Calculated properties

At the PBE+D3(BJ) level, W4Se5Te3 in P3m1 (-2.4% biaxial strain in the (0001) plane) shows a unit cell dimension a of 3.279 angstrom, a unit-cell parameter c of 26.53 angstrom, a theoretical density of 10.17 g/cc, a mean nearest-neighbour (NN) spacing of 2.574 angstrom, a shortest center-to-vertex distance in the Se coordination polyhedron of 2.527 angstrom and a longest Se–neighbour distance in the first coordination sphere of 2.537 angstrom.
According to DFT-PBE, Mg2ZnO3 in P-3m1 (+1% uniaxial strain along [0001]) has a unit cell dimension a of 3.022 angstrom, a unit-cell parameter c of 7.469 angstrom, a theoretical density of 4.553 g/cc, a mean nearest-neighbour (NN) spacing of 2.132 angstrom, a shortest center-to-vertex distance in the Mg coordination polyhedron of 2.120 angstrom and a longest Mg–neighbour distance in the first coordination sphere of 2.138 angstrom.
According to DFT-PBEsol, GaAlN2 in P3m1 (P3m1 order with 25% unlike pairs) has a unit cell dimension a of 3.147 angstrom, a unit-cell parameter c of 10.19 angstrom, a theoretical density of 4.741 g/cc and a mean nearest-neighbour (NN) spacing of 1.911 angstrom.
At the DFT-PBEsol level, IrNi in Pm-3m (at 1.5 GPa) shows a unit cell dimension a of 2.897 angstrom, a theoretical density of 17.14 g/cc and a mean nearest-neighbour (NN) spacing of 2.508 angstrom.
According to DFT-r2SCAN, AuSn2Sb2 in C222 (-2.25% uniaxial strain along [100]) has a unit cell dimension a of 6.266 angstrom, a b-axis length of 12.50 angstrom, a unit-cell parameter c of 6.707 angstrom, a theoretical density of 8.573 g/cc, a mean nearest-neighbour (NN) spacing of 2.824 angstrom and a shortest center-to-vertex distance in the Sb coordination polyhedron of 2.824 angstrom.
At the PBE+D3(BJ) level, VWS2Se2 in P-6m2 (+1% uniaxial strain along [1-100]) shows a unit cell dimension a of 3.239 angstrom, a unit-cell parameter c of 12.08 angstrom, a theoretical density of 6.952 g/cc, a mean nearest-neighbour (NN) spacing of 2.443 angstrom, a shortest center-to-vertex distance in the S coordination polyhedron of 2.362 angstrom and a longest S–neighbour distance in the first coordination sphere of 2.370 angstrom.
According to DFT-PBEsol, a sheet of TiWZr2Se8 has a unit cell dimension a of 6.119 angstrom, a b-axis length of 7.077 angstrom, a mean nearest-neighbour (NN) spacing of 2.572 angstrom and a vertical distance between the top and bottom atoms of 3.309 angstrom.
At the DFT-r2SCAN level, Th2Sb2SeS in P21/m (at 3 GPa) shows a unit cell dimension a of 8.410 angstrom, a b-axis length of 4.175 angstrom, a unit-cell parameter c of 8.617 angstrom, a theoretical density of 8.984 g/cc and a mean nearest-neighbour (NN) spacing of 2.935 angstrom.
According to PBE+U, Mn3Mg2O8 in Pmn21 has a unit cell dimension a of 5.850 angstrom, a b-axis length of 4.970 angstrom and a unit-cell parameter c of 9.460 angstrom.
According to DFT-PBEsol, SnGeTe2 in Cm has a unit cell dimension a of 7.502 angstrom, a b-axis length of 4.289 angstrom, a unit-cell parameter c of 7.471 angstrom, a theoretical density of 6.535 g/cc, a mean nearest-neighbour (NN) spacing of 2.918 angstrom and a lattice parameter β (conventional cell) of 109.3 °.
At the DFT-PBEsol level, NbTiPb2O6 in P4/mmm (-3% uniaxial strain along [110]) shows a unit cell dimension a of 3.959 angstrom, a unit-cell parameter c of 8.000 angstrom, a theoretical density of 8.630 g/cc, a mean nearest-neighbour (NN) spacing of 2.126 angstrom, a shortest center-to-vertex distance in the Pb coordination polyhedron of 2.709 angstrom and a longest Pb–neighbour distance in the first coordination sphere of 2.923 angstrom.
According to DFT-r2SCAN, chalcopyrite CuGaSe2 in I-42d (+1.2% biaxial strain in the (001) plane) has a unit cell dimension a of 5.678 angstrom, a unit-cell parameter c of 10.95 angstrom, a theoretical density of 5.482 g/cc, a mean nearest-neighbour (NN) spacing of 2.425 angstrom, a shortest center-to-vertex distance in the Ga coordination polyhedron of 2.438 angstrom and a longest Ga–neighbour distance in the first coordination sphere of 2.438 angstrom. When unstrained CuGaSe2 (chalcopyrite, I-42d) is measured, a = 5.618, c = 11.01 Å (298 K) and the density is 5.56 g/cm³.
According to PBE+U, Cr2K3RbF12 in P-4m2 has a unit cell dimension a of 6.069 angstrom and a unit-cell parameter c of 8.315 angstrom.
At the PBE+D3(BJ) level, trigonal tellurium in P3221 shows a unit cell dimension a of 4.315 angstrom, a unit-cell parameter c of 5.967 angstrom, a theoretical density of 6.606 g/cc, a mean nearest-neighbour (NN) spacing of 2.916 angstrom and a d_min(Te–any atom) of 2.916 angstrom. As measured, it has a = 4.457, c = 5.927 Å (A8 (Se type), hexagonal, 298 K) and a density of 6.24 g/cm³ (hexagonal (trigonal symmetry), 298 K).
At the DFT-PBE level, nickel subsulfide (Ni3S2) in R32 shows a unit cell dimension a of 5.723 angstrom, a unit-cell parameter c of 7.135 angstrom, a theoretical density of 5.913 g/cc, a mean nearest-neighbour (NN) spacing of 2.254 angstrom, a shortest center-to-vertex distance in the Ni coordination polyhedron of 2.254 angstrom and a longest Ni–neighbour distance in the first coordination sphere of 2.538 angstrom. When Ni3S2 (R32) is measured, a = 5.746, c = 7.134 Å (heazelwoodite, rhombohedral) and the density is 5.87 g/cm³ (hexagonal, 298 K).
At the DFT-PBE level, TaO2Br in P42/mmc (at 4.5 GPa) shows a unit cell dimension a of 4.608 angstrom, a unit-cell parameter c of 7.672 angstrom, a theoretical density of 5.971 g/cc, a mean nearest-neighbour (NN) spacing of 2.111 angstrom and a mean distance d_avg of the 2 nearest atoms from the Br site of 2.304 angstrom.